Computed values

| Crystal | Space group | Theory | Result |
|---|---|---|---|
| USeS | Pnma | r²SCAN | mean atomic volume 22.3 Å3/atom |
| MgNi2Co2O5 | R-3m | r2SCAN+U | magnetic moment per atom 0.00 Bohr magnetons per atom |